Crystal; System; Functional; Remark; Infrared intensity (per cell, field normal to the surface) [km/mol]
clean Si(001)-2×1; "band of the bend of SiH bonded to C and two Si (mixed with the C-Si stretch of SiH3 bonded to C; skeletal bend at C bonded to four Si; the higher in wavenumber of 2 such; one mode per cell) at the reacting site after the step SiH4(g) → SiH3* + H* (at the two atoms of one dimer (bare Si and bare C)), 2.4 nm² cell"; rev-vdW-DF2; "not checked against measurements; the product may have lower forms"; 22